Relaxed structures from a DFT study of Hf at the coincidence interface of Cu(111) with two sheets of graphene

They can include metastable forms and reference structures, such as a clean host or a free molecule. Learned potentials proposed many of the starting structures, and made any amorphous part.

A periodic cell (Cu107Hf), relaxed in r2SCAN+rVV10:
108
Lattice="10.6787 0 0 0 10.6787 0 0 0 10.6787" pbc="T T T"
Cu 3.567 0 0.001
Hf 7.119 0 0
Cu 10.67 -0.001 -0.001
Cu 1.779 1.779 0
Cu 5.272 1.845 0.002
Cu 8.964 1.845 0.001
Cu 7.119 3.549 0.001
Cu 0.026 3.588 0
Cu 3.532 3.587 0.001
Cu 1.779 5.339 0
Cu 5.341 5.338 0.001
Cu 3.533 7.091 0
Cu 1.78 8.9 0
Cu 1.777 -0.001 1.779
Cu 5.274 -0.001 1.845
Cu 8.964 0 1.845
Cu 0.017 1.793 1.792
Cu 3.541 1.791 1.793
Cu 7.119 1.843 1.846
Cu 1.78 3.567 1.787
Cu 5.327 3.576 1.794
Cu 8.909 3.579 1.791
Cu 0.005 5.34 1.786
Cu 3.553 5.34 1.787
Cu 7.117 5.34 1.777
Cu 1.778 7.113 1.786
Cu 5.327 7.102 1.793
Cu 8.909 7.1 1.792
Cu 7.118 8.834 1.845
Cu 0.016 8.886 1.792
Cu 3.541 8.886 1.792
Cu 0.027 -0.001 3.587
Cu 3.531 -0.001 3.587
Cu 7.119 -0.001 3.552
Cu 1.778 1.786 3.566
Cu 5.327 1.792 3.579
Cu 8.91 1.793 3.576
Cu 0.005 3.567 3.565
Cu 3.552 3.566 3.566
Cu 7.119 3.588 3.586
Cu 1.779 5.34 3.565
Cu 5.333 5.338 3.566
Cu 8.905 5.34 3.566
Cu 0.005 7.113 3.566
Cu 3.554 7.112 3.566
Cu 7.118 7.092 3.587
Cu 1.78 8.89 3.567
Cu 5.327 8.886 3.578
Cu 8.909 8.887 3.577
Cu 1.779 0 5.339
Cu 5.339 0 5.341
Cu 8.898 0 5.338
Cu 0.005 1.786 5.338
Cu 3.553 1.788 5.34
Cu 7.119 1.78 5.338
Cu 1.778 3.566 5.339
Cu 5.333 3.565 5.34
Cu 8.906 3.567 5.34
Cu 0.005 5.341 5.339
Cu 3.554 5.338 5.34
Cu 7.119 5.339 5.339
Cu 1.781 7.113 5.34
Cu 5.332 7.111 5.339
Cu 8.904 7.113 5.339
Cu 0.006 8.89 5.339
Cu 3.554 8.892 5.34
Cu 7.118 8.899 5.34
Cu 0.028 0 7.091
Cu 3.531 0 7.092
Cu 7.118 0.001 7.127
Cu 1.778 1.788 7.112
Cu 5.328 1.792 7.102
Cu 8.91 1.792 7.101
Cu 0.005 3.566 7.112
Cu 3.553 3.566 7.113
Cu 7.12 3.587 7.092
Cu 1.78 5.338 7.114
Cu 5.332 5.339 7.112
Cu 8.905 5.34 7.113
Cu 0.006 7.112 7.113
Cu 3.554 7.112 7.113
Cu 7.118 7.09 7.092
Cu 1.78 8.892 7.112
Cu 5.327 8.886 7.102
Cu 8.911 8.887 7.1
Cu 5.273 0 8.834
Cu 8.963 0.001 8.834
Cu 7.119 1.844 8.833
Cu 7.118 8.835 8.832
Cu 1.781 0 8.899
Cu 0.017 1.792 8.887
Cu 3.543 1.792 8.887
Cu 1.78 3.565 8.893
Cu 5.328 3.578 8.887
Cu 8.91 3.576 8.886
Cu 0.006 5.338 8.892
Cu 3.554 5.339 8.892
Cu 7.12 5.339 8.902
Cu 1.779 7.112 8.892
Cu 5.328 7.099 8.888
Cu 8.911 7.103 8.885
Cu 0.018 8.888 8.886
Cu 3.542 8.885 8.887
Cu 8.896 5.34 10.677
Cu 0.027 7.092 10.677
Cu 7.118 7.13 10.678
Cu 5.273 8.834 10.678
Cu 8.965 8.834 10.677

A periodic cell (Cu108Hf), relaxed in r2SCAN+rVV10:
109
Lattice="10.6787 0 0 0 10.6787 0 0 0 10.6787" pbc="T T T"
Cu 3.533 0.011 0.014
Cu 7.131 0.001 0
Cu 5.325 1.78 0
Cu 8.919 1.774 0.014
Cu 0.009 3.539 0.014
Cu 1.777 5.328 0
Cu 10.677 7.129 0.001
Cu 8.72 8.715 0.05
Cu 1.763 8.924 0.011
Cu 3.738 3.74 0.052
Hf 0.889 0.881 0.901
Cu 8.713 3.741 1.731
Cu 3.74 8.713 1.727
Cu 5.324 0 1.78
Cu 8.918 0.014 1.769
Cu 3.535 1.768 1.77
Cu 7.127 1.781 1.782
Cu 1.767 3.538 1.771
Cu 5.372 3.569 1.813
Cu 10.676 5.327 1.781
Cu 3.563 5.378 1.814
Cu 7.071 5.386 1.795
Cu 1.776 7.133 1.779
Cu 5.385 7.074 1.793
Cu 8.889 7.084 1.815
Cu 0.008 8.924 1.768
Cu 7.082 8.893 1.812
Cu 10.246 2.219 2.213
Cu 2.219 10.242 2.219
Cu 0.011 0.012 3.537
Cu 1.767 1.768 3.539
Cu 5.373 1.816 3.569
Cu 3.55 3.556 3.555
Cu 7.105 3.587 3.588
Cu 5.335 5.34 3.582
Cu 1.81 5.379 3.567
Cu 8.87 5.351 3.588
Cu 3.582 7.109 3.587
Cu 7.119 7.122 3.581
Cu 10.641 7.084 3.567
Cu 5.348 8.874 3.586
Cu 8.903 8.908 3.555
Cu 7.08 10.647 3.568
Cu 3.742 0.056 3.746
Cu 8.715 1.73 3.739
Cu 0.05 3.743 3.745
Cu 1.722 8.716 3.744
Cu 1.777 -0.001 5.328
Cu 10.676 1.782 5.328
Cu 5.335 3.581 5.34
Cu 3.577 5.34 5.34
Cu 7.106 5.351 5.35
Cu 8.877 7.122 5.34
Cu 7.118 8.88 5.339
Cu 3.564 1.815 5.378
Cu 7.071 1.794 5.387
Cu 1.81 3.569 5.377
Cu 8.87 3.587 5.353
Cu 10.663 5.387 5.388
Cu 1.789 7.074 5.389
Cu 5.346 7.113 5.351
Cu 3.581 8.874 5.352
Cu 10.642 8.893 5.378
Cu 8.89 10.647 5.377
Cu 5.383 10.665 5.388
Cu 10.676 0.002 7.133
Cu 1.776 1.781 7.13
Cu 5.38 1.793 7.077
Cu 8.891 1.815 7.084
Cu 3.583 3.588 7.109
Cu 7.117 3.58 7.121
Cu 10.643 3.567 7.083
Cu 8.875 5.339 7.122
Cu 1.79 5.386 7.077
Cu 5.346 5.351 7.11
Cu 3.575 7.122 7.122
Cu 7.107 7.111 7.111
Cu 10.663 7.075 7.077
Cu 1.807 8.894 7.086
Cu 5.335 8.88 7.122
Cu 8.87 8.874 7.109
Cu 3.561 10.647 7.084
Cu 7.071 10.668 7.075
Cu 8.715 0.053 8.714
Cu 3.731 1.732 8.72
Cu 1.726 3.737 8.719
Cu 0.044 8.72 8.724
Cu 1.762 0.014 8.923
Cu 0.01 1.772 8.923
Cu 7.082 1.815 8.893
Cu 5.347 3.587 8.873
Cu 8.903 3.556 8.906
Cu 7.118 5.339 8.88
Cu 3.582 5.351 8.874
Cu 10.644 5.374 8.893
Cu 1.809 7.085 8.892
Cu 5.335 7.122 8.88
Cu 8.869 7.106 8.873
Cu 3.55 8.909 8.906
Cu 7.106 8.875 8.873
Cu 5.372 10.648 8.893
Cu 10.237 10.255 10.246
Cu 2.206 2.214 10.254
Cu 7.078 3.567 10.645
Cu 8.889 5.375 10.647
Cu 3.564 7.084 10.643
Cu 5.374 8.894 10.645
Cu 5.382 5.386 10.667
Cu 7.072 7.074 10.667

A periodic cell (C52Cu83Hf), relaxed in r2SCAN+rVV10 with the first 38 atoms held:
136
Lattice="7.5521 4.3602 0 -7.5521 4.3602 0 0 0 22.0995" pbc="T T T"
C -0.976 0.972 15.995
C 1.734 1.643 15.992
C 3.09 1.979 15.993
C -0.589 2.314 15.988
C 0.766 2.649 15.987
C -2.912 2.985 15.992
C -1.557 3.321 15.987
C 3.477 3.32 15.992
C -5.236 3.655 15.992
C 4.833 3.656 15.995
C -3.881 3.991 15.993
C 1.154 3.991 15.98
C 2.509 4.326 15.987
C -6.204 4.662 15.993
C -1.17 4.662 15.98
C 0.186 4.997 15.978
C 5.22 4.997 15.995
C -3.493 5.333 15.992
C -2.138 5.668 15.987
C 2.897 5.668 15.988
C 4.252 6.003 15.995
C 0.573 6.339 15.98
C 1.929 6.674 15.987
C -1.75 7.01 15.988
C -0.395 7.345 15.987
C -0.008 8.686 15.992
Cu -1.072 1.363 19.25
Cu 5.219 3.543 19.25
Cu 3.962 5.725 19.25
Cu 1.446 1.365 19.251
Cu -4.851 3.544 19.251
Cu -2.331 3.541 19.253
Cu 0.188 3.544 19.256
Cu 2.705 3.545 19.253
Cu -3.59 5.722 19.251
Cu -1.074 5.722 19.256
Cu 1.443 5.726 19.256
Cu 0.183 7.905 19.253
Cu -2.319 2.105 1.242
Cu 0.199 2.104 1.238
Cu 2.717 2.108 1.237
Cu -6.091 4.286 1.237
Cu -3.576 4.287 1.239
Cu -1.062 4.286 1.238
Cu 1.458 4.285 1.24
Cu 3.977 4.287 1.242
Cu 6.495 4.286 1.239
Cu -2.316 6.468 1.237
Cu 0.201 6.464 1.238
Cu 2.718 6.465 1.243
Cu -1.056 1.384 3.297
Cu 1.464 1.386 3.29
Cu -4.826 3.566 3.297
Cu -2.315 3.564 3.297
Cu 0.202 3.563 3.291
Cu 2.724 3.569 3.297
Cu 5.243 3.568 3.297
Cu -1.052 5.745 3.292
Cu 1.468 5.744 3.298
Cu 3.982 5.746 3.305
Cu -3.57 5.751 3.29
Cu 0.211 7.923 3.291
Cu 0.209 0.662 5.34
Cu 1.468 2.846 5.34
Cu -4.823 5.026 5.34
Cu -2.31 5.025 5.341
Cu 0.211 5.022 5.342
Cu -1.046 7.206 5.342
Cu -3.567 2.84 5.369
Cu -1.059 2.839 5.357
Cu 3.987 2.856 5.357
Cu 2.731 5.026 5.369
Cu 5.241 5.027 5.368
Cu 1.479 7.199 5.358
Cu 0.218 2.125 7.382
Cu 2.736 2.128 7.384
Cu -6.073 4.305 7.383
Cu -3.56 4.308 7.387
Cu -1.042 4.306 7.385
Cu 1.478 4.305 7.391
Cu 6.514 4.306 7.386
Cu -2.298 6.489 7.385
Cu 0.222 6.484 7.387
Cu -2.322 2.114 7.458
Cu 3.997 4.333 7.459
Cu 2.759 6.473 7.46
Cu -1.007 1.399 9.428
Cu 1.484 1.406 9.413
Cu -4.819 3.609 9.434
Cu -2.294 3.616 9.428
Cu 0.217 3.58 9.416
Cu 2.729 3.57 9.436
Cu 5.285 3.572 9.433
Cu -3.552 5.774 9.416
Cu -1.033 5.765 9.415
Cu 1.464 5.75 9.437
Cu 0.233 7.941 9.418
Hf 4.013 5.775 10.319
C -2.123 1.8 12.579
C -0.765 2.136 12.644
C -3.094 2.812 12.579
C -5.426 3.485 12.647
C -2.706 4.156 12.645
C 3.677 4.477 12.594
C 5.039 4.812 12.59
C 2.704 5.489 12.593
C 3.096 6.837 12.584
C 0.196 1.129 12.682
C 1.55 1.464 12.701
C 1.936 2.805 12.691
C 3.289 3.132 12.659
C -0.385 3.477 12.679
C 0.967 3.812 12.689
C 6.009 3.805 12.656
C -1.354 4.484 12.68
C -5.034 4.82 12.682
C -3.677 5.155 12.684
C 1.347 5.153 12.654
C -0.968 5.825 12.702
C 0.386 6.16 12.686
C -3.292 6.494 12.69
C -1.935 6.829 12.69
C 0.775 7.504 12.684
C -0.192 8.506 12.684
Cu 0.191 0.644 21.287
Cu -3.587 2.824 21.29
Cu -1.071 2.822 21.29
Cu 1.449 2.823 21.289
Cu 3.967 2.824 21.288
Cu -4.844 5.004 21.287
Cu -2.328 5.003 21.289
Cu 0.189 5.003 21.291
Cu 2.708 5.003 21.291
Cu 5.226 5.003 21.288
Cu -1.068 7.184 21.288
Cu 1.45 7.184 21.29

A periodic cell (C52Cu83Hf), relaxed in r2SCAN+rVV10 with the first 38 atoms held:
136
Lattice="7.5521 4.3602 0 -7.5521 4.3602 0 0 0 22.0995" pbc="T T T"
C -0.976 0.972 15.995
C 1.734 1.643 15.992
C 3.09 1.979 15.993
C -0.589 2.314 15.988
C 0.766 2.649 15.987
C -2.912 2.985 15.992
C -1.557 3.321 15.987
C 3.477 3.32 15.992
C -5.236 3.655 15.992
C 4.833 3.656 15.995
C -3.881 3.991 15.993
C 1.154 3.991 15.98
C 2.509 4.326 15.987
C -6.204 4.662 15.993
C -1.17 4.662 15.98
C 0.186 4.997 15.978
C 5.22 4.997 15.995
C -3.493 5.333 15.992
C -2.138 5.668 15.987
C 2.897 5.668 15.988
C 4.252 6.003 15.995
C 0.573 6.339 15.98
C 1.929 6.674 15.987
C -1.75 7.01 15.988
C -0.395 7.345 15.987
C -0.008 8.686 15.992
Cu -1.072 1.363 19.25
Cu 5.219 3.543 19.25
Cu 3.962 5.725 19.25
Cu 1.446 1.365 19.251
Cu -4.851 3.544 19.251
Cu -2.331 3.541 19.253
Cu 0.188 3.544 19.256
Cu 2.705 3.545 19.253
Cu -3.59 5.722 19.251
Cu -1.074 5.722 19.256
Cu 1.443 5.726 19.256
Cu 0.183 7.905 19.253
Cu -2.33 2.096 1.229
Cu 0.188 2.096 1.229
Cu 2.701 2.098 1.222
Cu -6.106 4.276 1.227
Cu -3.589 4.275 1.23
Cu -1.072 4.275 1.229
Cu 1.446 4.276 1.23
Cu 3.964 4.276 1.226
Cu 6.48 4.271 1.221
Cu -2.33 6.456 1.229
Cu 0.187 6.456 1.23
Cu 2.709 6.459 1.222
Cu -1.069 1.36 3.266
Cu 1.444 1.375 3.282
Cu 5.224 3.547 3.281
Cu -4.843 3.555 3.28
Cu -2.328 3.552 3.28
Cu 0.187 3.553 3.282
Cu 2.702 3.555 3.281
Cu -3.597 5.738 3.267
Cu -1.07 5.73 3.282
Cu 1.457 5.738 3.267
Cu 3.969 5.734 3.28
Cu 0.189 7.906 3.281
Cu 0.182 0.634 5.326
Cu -3.583 2.83 5.342
Cu -1.074 2.805 5.322
Cu 1.436 2.831 5.343
Cu 3.951 2.827 5.326
Cu -4.859 5.014 5.327
Cu -2.35 5.015 5.323
Cu 0.205 5.016 5.323
Cu 2.713 5.014 5.327
Cu 5.223 4.993 5.325
Cu -1.073 7.175 5.343
Cu 1.456 7.19 5.328
Cu -2.379 2.048 7.391
Cu 0.237 2.048 7.394
Cu 2.717 2.096 7.391
Cu -6.104 4.283 7.376
Cu -3.66 4.267 7.396
Cu 1.518 4.271 7.398
Cu 3.964 4.283 7.374
Cu 6.482 4.296 7.388
Cu -2.353 6.531 7.396
Cu 0.213 6.531 7.399
Cu 2.693 6.457 7.389
Hf -1.071 4.281 7.596
Cu -1.072 1.422 9.415
Cu 1.476 1.369 9.438
Cu -4.876 3.54 9.438
Cu 2.734 3.538 9.437
Cu 5.229 3.59 9.432
Cu -3.554 5.719 9.421
Cu 1.417 5.721 9.425
Cu 3.932 5.724 9.433
Cu 0.186 7.957 9.436
Cu -2.384 3.53 9.691
Cu 0.235 3.537 9.696
Cu -1.066 5.796 9.692
C 0.003 0.004 12.722
C 0.391 1.345 12.726
C 1.746 1.681 12.721
C -1.932 2.016 12.726
C -0.577 2.351 12.73
C -4.257 2.688 12.715
C -2.901 3.023 12.716
C 2.134 3.023 12.719
C 3.489 3.359 12.72
C -5.225 3.694 12.715
C -0.19 3.693 12.723
C 1.166 4.03 12.715
C 6.2 4.03 12.723
C -2.514 4.366 12.72
C -1.158 4.7 12.724
C 3.877 4.701 12.721
C -4.838 5.036 12.717
C 5.232 5.035 12.727
C -3.483 5.372 12.718
C 1.553 5.372 12.711
C 2.909 5.707 12.717
C -0.771 6.042 12.709
C 0.586 6.378 12.71
C -3.096 6.713 12.719
C -1.74 7.049 12.715
C 0.972 7.719 12.714
Cu 0.185 0.641 21.282
Cu -3.591 2.819 21.28
Cu -1.075 2.819 21.285
Cu 1.442 2.82 21.282
Cu 3.963 2.818 21.282
Cu -4.849 4.997 21.282
Cu -2.333 4.997 21.285
Cu 0.184 4.998 21.287
Cu 2.701 4.998 21.283
Cu 5.219 5 21.281
Cu -1.074 7.177 21.282
Cu 1.442 7.179 21.284

A periodic cell (C52Cu83Hf), relaxed in r2SCAN+rVV10 with the first 38 atoms held:
136
Lattice="7.5521 4.3602 0 -7.5521 4.3602 0 0 0 22.0995" pbc="T T T"
C -0.976 0.972 15.995
C 1.734 1.643 15.992
C 3.09 1.979 15.993
C -0.589 2.314 15.988
C 0.766 2.649 15.987
C -2.912 2.985 15.992
C -1.557 3.321 15.987
C 3.477 3.32 15.992
C -5.236 3.655 15.992
C 4.833 3.656 15.995
C -3.881 3.991 15.993
C 1.154 3.991 15.98
C 2.509 4.326 15.987
C -6.204 4.662 15.993
C -1.17 4.662 15.98
C 0.186 4.997 15.978
C 5.22 4.997 15.995
C -3.493 5.333 15.992
C -2.138 5.668 15.987
C 2.897 5.668 15.988
C 4.252 6.003 15.995
C 0.573 6.339 15.98
C 1.929 6.674 15.987
C -1.75 7.01 15.988
C -0.395 7.345 15.987
C -0.008 8.686 15.992
Cu -1.072 1.363 19.25
Cu 5.219 3.543 19.25
Cu 3.962 5.725 19.25
Cu 1.446 1.365 19.251
Cu -4.851 3.544 19.251
Cu -2.331 3.541 19.253
Cu 0.188 3.544 19.256
Cu 2.705 3.545 19.253
Cu -3.59 5.722 19.251
Cu -1.074 5.722 19.256
Cu 1.443 5.726 19.256
Cu 0.183 7.905 19.253
Cu -2.33 2.088 1.228
Cu 0.188 2.089 1.227
Cu 2.706 2.083 1.222
Cu -6.106 4.269 1.229
Cu -3.589 4.268 1.229
Cu -1.066 4.271 1.222
Cu 1.448 4.269 1.23
Cu 3.964 4.268 1.228
Cu 6.476 4.272 1.221
Cu -2.329 6.448 1.227
Cu 0.188 6.449 1.23
Cu 2.705 6.449 1.228
Cu -1.074 1.365 3.281
Cu 1.449 1.357 3.282
Cu -4.845 3.54 3.28
Cu -2.318 3.547 3.265
Cu 0.194 3.543 3.281
Cu 2.708 3.529 3.267
Cu 5.221 3.544 3.281
Cu -3.586 5.715 3.282
Cu -1.065 5.724 3.281
Cu 1.449 5.722 3.28
Cu 3.964 5.722 3.28
Cu 0.179 7.909 3.266
Cu 0.175 0.634 5.326
Cu -3.57 2.822 5.319
Cu -1.061 2.82 5.327
Cu 1.449 2.799 5.328
Cu 3.959 2.8 5.327
Cu -4.847 4.981 5.343
Cu -2.318 4.995 5.327
Cu 0.196 4.996 5.344
Cu 2.703 4.97 5.321
Cu 5.212 4.997 5.342
Cu -1.082 7.18 5.326
Cu 1.426 7.182 5.32
Cu -2.256 2.073 7.394
Cu 0.19 2.086 7.375
Cu 2.708 2.096 7.391
Cu 1.401 4.209 7.398
Cu 4.013 4.209 7.395
Cu -6.128 4.335 7.396
Cu -3.56 4.332 7.397
Cu -1.079 4.258 7.391
Cu 6.494 4.258 7.388
Cu -2.327 6.443 7.375
Cu 0.116 6.429 7.395
Hf 2.704 6.447 7.588
Cu -1.039 1.337 9.432
Cu 1.455 1.386 9.438
Cu -2.358 3.516 9.424
Cu 0.161 3.522 9.439
Cu 5.26 3.519 9.432
Cu 2.711 3.567 9.421
Cu -3.585 5.745 9.439
Cu -1.092 5.694 9.439
Cu 0.226 7.876 9.418
Cu -4.844 3.587 9.693
Cu 1.404 5.684 9.69
Cu 4.019 5.681 9.674
C 0.38 1.295 12.716
C 1.735 1.631 12.709
C -1.943 1.966 12.737
C -0.588 2.301 12.725
C -4.267 2.637 12.738
C -2.911 2.973 12.74
C 2.122 2.972 12.711
C 3.477 3.308 12.717
C -5.236 3.643 12.717
C -0.201 3.643 12.716
C 1.154 3.978 12.71
C 6.189 3.978 12.724
C -2.525 4.314 12.726
C -1.17 4.649 12.719
C 3.865 4.649 12.73
C -4.848 4.985 12.712
C 5.221 4.985 12.733
C -3.493 5.321 12.716
C 1.542 5.32 12.711
C 2.898 5.656 12.734
C -0.784 5.991 12.713
C 0.572 6.327 12.71
C -3.106 6.662 12.716
C -1.751 6.997 12.719
C 0.96 7.668 12.714
C -0.008 8.674 12.719
Cu 0.186 0.636 21.282
Cu -3.593 2.814 21.283
Cu -1.075 2.814 21.283
Cu 1.444 2.817 21.284
Cu 3.962 2.816 21.282
Cu -4.849 4.993 21.281
Cu -2.334 4.993 21.284
Cu 0.187 4.996 21.284
Cu 2.703 4.996 21.284
Cu 5.218 4.997 21.279
Cu -1.073 7.174 21.283
Cu 1.443 7.176 21.285

A periodic cell (C52Cu83Hf), relaxed in r2SCAN+rVV10 with the first 38 atoms held:
136
Lattice="7.5521 4.3602 0 -7.5521 4.3602 0 0 0 22.0995" pbc="T T T"
C -0.976 0.972 15.995
C 1.734 1.643 15.992
C 3.09 1.979 15.993
C -0.589 2.314 15.988
C 0.766 2.649 15.987
C -2.912 2.985 15.992
C -1.557 3.321 15.987
C 3.477 3.32 15.992
C -5.236 3.655 15.992
C 4.833 3.656 15.995
C -3.881 3.991 15.993
C 1.154 3.991 15.98
C 2.509 4.326 15.987
C -6.204 4.662 15.993
C -1.17 4.662 15.98
C 0.186 4.997 15.978
C 5.22 4.997 15.995
C -3.493 5.333 15.992
C -2.138 5.668 15.987
C 2.897 5.668 15.988
C 4.252 6.003 15.995
C 0.573 6.339 15.98
C 1.929 6.674 15.987
C -1.75 7.01 15.988
C -0.395 7.345 15.987
C -0.008 8.686 15.992
Cu -1.072 1.363 19.25
Cu 5.219 3.543 19.25
Cu 3.962 5.725 19.25
Cu 1.446 1.365 19.251
Cu -4.851 3.544 19.251
Cu -2.331 3.541 19.253
Cu 0.188 3.544 19.256
Cu 2.705 3.545 19.253
Cu -3.59 5.722 19.251
Cu -1.074 5.722 19.256
Cu 1.443 5.726 19.256
Cu 0.183 7.905 19.253
Cu -2.332 2.095 1.22
Cu 0.19 2.093 1.229
Cu 2.709 2.092 1.229
Cu -6.103 4.273 1.227
Cu -3.586 4.272 1.229
Cu -1.068 4.272 1.228
Cu 1.45 4.267 1.222
Cu 3.967 4.272 1.226
Cu 6.485 4.273 1.228
Cu -2.321 6.455 1.222
Cu 0.191 6.453 1.23
Cu 2.708 6.452 1.229
Cu -1.076 1.374 3.265
Cu 1.453 1.366 3.279
Cu -4.842 3.548 3.279
Cu -2.329 3.55 3.282
Cu 0.195 3.542 3.283
Cu 2.712 3.541 3.282
Cu 5.233 3.55 3.28
Cu -3.571 5.733 3.265
Cu -1.06 5.729 3.281
Cu 1.453 5.714 3.266
Cu 3.966 5.73 3.281
Cu 0.195 7.908 3.278
Cu 0.173 0.65 5.317
Cu -3.594 2.825 5.344
Cu -1.078 2.821 5.327
Cu 1.452 2.807 5.344
Cu 3.982 2.823 5.327
Cu -4.821 5.011 5.317
Cu -2.315 5.007 5.328
Cu 0.196 4.986 5.328
Cu 2.706 4.987 5.327
Cu 5.217 5.008 5.325
Cu -1.057 7.184 5.343
Cu 1.45 7.157 5.318
Cu -2.311 2.088 7.389
Cu 0.172 2.164 7.396
Cu 2.742 2.161 7.398
Cu -3.508 4.263 7.397
Cu -1.062 4.275 7.377
Cu 1.456 4.285 7.392
Cu 3.974 4.273 7.373
Cu 6.418 4.261 7.392
Cu -2.329 6.447 7.39
Cu 0.15 6.398 7.397
Cu 2.759 6.398 7.397
Hf -6.097 4.276 7.582
Cu -1.028 1.349 9.417
Cu -2.293 3.527 9.436
Cu 5.21 3.526 9.434
Cu 0.201 3.578 9.438
Cu 2.716 3.577 9.437
Cu -3.604 5.708 9.427
Cu -1.089 5.713 9.441
Cu 4.003 5.711 9.433
Cu 1.456 5.76 9.424
Cu 1.461 1.422 9.685
Cu -4.791 3.518 9.679
Cu 0.153 7.881 9.678
C 0.31 1.329 12.718
C 1.666 1.665 12.709
C -2.013 2 12.725
C -0.657 2.336 12.721
C -4.336 2.671 12.716
C -2.98 3.007 12.721
C 2.054 3.007 12.71
C 3.409 3.342 12.718
C -5.305 3.677 12.721
C -0.27 3.677 12.716
C 1.085 4.013 12.712
C 6.119 4.012 12.73
C -2.593 4.348 12.723
C 7.475 4.347 12.727
C -1.238 4.683 12.721
C 3.796 4.684 12.721
C -4.917 5.018 12.719
C 5.151 5.019 12.728
C -3.561 5.354 12.721
C 1.473 5.354 12.713
C 2.828 5.689 12.716
C -0.852 6.025 12.724
C 0.504 6.36 12.722
C -3.175 6.696 12.723
C -1.82 7.031 12.729
C 0.891 7.702 12.725
Cu 0.187 0.637 21.283
Cu -3.593 2.818 21.28
Cu -1.071 2.816 21.283
Cu 1.447 2.814 21.282
Cu 3.962 2.815 21.282
Cu -4.849 4.996 21.283
Cu -2.333 4.996 21.283
Cu 0.186 4.999 21.286
Cu 2.705 4.998 21.283
Cu 5.223 4.996 21.281
Cu -1.071 7.179 21.281
Cu 1.444 7.179 21.285

A periodic cell (C52Cu83Hf), relaxed in r2SCAN+rVV10 with the first 38 atoms held:
136
Lattice="7.5521 4.3602 0 -7.5521 4.3602 0 0 0 22.0995" pbc="T T T"
C -0.976 0.972 15.995
C 1.734 1.643 15.992
C 3.09 1.979 15.993
C -0.589 2.314 15.988
C 0.766 2.649 15.987
C -2.912 2.985 15.992
C -1.557 3.321 15.987
C 3.477 3.32 15.992
C -5.236 3.655 15.992
C 4.833 3.656 15.995
C -3.881 3.991 15.993
C 1.154 3.991 15.98
C 2.509 4.326 15.987
C -6.204 4.662 15.993
C -1.17 4.662 15.98
C 0.186 4.997 15.978
C 5.22 4.997 15.995
C -3.493 5.333 15.992
C -2.138 5.668 15.987
C 2.897 5.668 15.988
C 4.252 6.003 15.995
C 0.573 6.339 15.98
C 1.929 6.674 15.987
C -1.75 7.01 15.988
C -0.395 7.345 15.987
C -0.008 8.686 15.992
Cu -1.072 1.363 19.25
Cu 5.219 3.543 19.25
Cu 3.962 5.725 19.25
Cu 1.446 1.365 19.251
Cu -4.851 3.544 19.251
Cu -2.331 3.541 19.253
Cu 0.188 3.544 19.256
Cu 2.705 3.545 19.253
Cu -3.59 5.722 19.251
Cu -1.074 5.722 19.256
Cu 1.443 5.726 19.256
Cu 0.183 7.905 19.253
Cu -2.326 2.094 1.228
Cu 0.193 2.094 1.229
Cu 2.716 2.097 1.221
Cu -6.102 4.275 1.229
Cu -3.584 4.273 1.227
Cu -1.067 4.268 1.222
Cu 1.451 4.274 1.228
Cu 3.97 4.274 1.228
Cu 6.486 4.274 1.226
Cu -2.324 6.454 1.229
Cu 0.192 6.454 1.229
Cu 2.705 6.457 1.221
Cu -1.062 1.367 3.279
Cu 1.466 1.375 3.265
Cu -2.321 3.544 3.281
Cu 0.197 3.543 3.282
Cu 5.232 3.55 3.278
Cu -4.844 3.552 3.281
Cu 2.718 3.552 3.28
Cu -3.575 5.731 3.28
Cu -1.062 5.716 3.266
Cu 1.451 5.732 3.282
Cu 3.962 5.736 3.265
Cu 0.195 7.911 3.28
Cu 0.217 0.654 5.318
Cu -3.592 2.824 5.325
Cu -1.062 2.811 5.343
Cu 1.467 2.827 5.327
Cu 3.981 2.826 5.342
Cu -4.829 5.01 5.327
Cu -2.319 4.988 5.327
Cu 0.192 4.99 5.327
Cu 2.703 5.011 5.326
Cu 5.212 5.012 5.318
Cu -1.064 7.16 5.319
Cu 1.445 7.188 5.344
Cu 2.709 2.091 7.389
Cu -2.341 2.167 7.394
Cu 0.228 2.167 7.397
Cu -6.02 4.267 7.398
Cu -3.576 4.279 7.375
Cu -1.057 4.29 7.391
Cu 1.461 4.277 7.376
Cu 3.906 4.263 7.391
Cu -2.364 6.402 7.394
Cu 0.249 6.401 7.397
Cu 2.728 6.452 7.389
Hf 6.496 4.278 7.584
Cu 1.434 1.358 9.425
Cu -4.806 3.532 9.437
Cu 2.696 3.531 9.436
Cu -2.314 3.586 9.434
Cu 0.201 3.588 9.437
Cu -3.603 5.718 9.438
Cu 1.491 5.719 9.437
Cu 4.011 5.711 9.416
Cu -1.055 5.77 9.422
Cu -1.054 1.434 9.676
Cu 5.192 3.522 9.676
Cu 0.253 7.89 9.685
C 0.285 1.263 12.723
C 1.64 1.599 12.713
C -2.04 1.934 12.73
C -0.684 2.27 12.719
C -4.363 2.606 12.717
C -3.008 2.941 12.721
C 2.027 2.941 12.716
C 3.381 3.276 12.729
C -5.33 3.612 12.708
C -0.296 3.612 12.71
C 1.059 3.947 12.712
C 6.093 3.947 12.749
C -2.62 4.282 12.714
C -1.265 4.618 12.712
C 3.769 4.618 12.737
C -4.944 4.953 12.712
C 5.125 4.953 12.749
C -3.588 5.288 12.715
C 1.446 5.288 12.71
C 2.801 5.625 12.721
C -0.878 5.959 12.716
C 0.478 6.294 12.709
C -3.202 6.63 12.727
C -1.846 6.965 12.734
C 0.865 7.636 12.71
C -0.104 8.642 12.733
Cu 0.186 0.638 21.283
Cu -3.588 2.817 21.282
Cu -1.071 2.815 21.281
Cu 1.446 2.817 21.283
Cu 3.966 2.818 21.28
Cu -4.849 4.997 21.282
Cu -2.331 4.999 21.284
Cu 0.188 4.999 21.286
Cu 2.707 4.997 21.283
Cu 5.222 4.997 21.282
Cu -1.072 7.179 21.284
Cu 1.443 7.181 21.282
